Calculated properties

## 4H-SiC, P substitutional on Si neighboring O in an interstitial position
HSE06 results
remark: shallow levels aren't counted
max. stable charge state: 1 e
most negative stable charge state: -1 e